compound  space group  functional  remark  formation energy [eV/atom]
Cd1 O2 Sn1  Amm2, #38  MACE-MPA-0 (machine-learned potential)  doubtful: it includes the strain energy of another functional's geometry  -1.22